Computed values

- O2 adsorbed on bare Re(0001), coverage 0.95 per nm², intact: r²SCAN+rVV10 (remark: at best metastable, as a reacted form is lower in r2SCAN+rVV10) shortest bond from adsorbate O to surface Re 1.79 Å, largest change in O-O bond length on adsorption 0.057 Å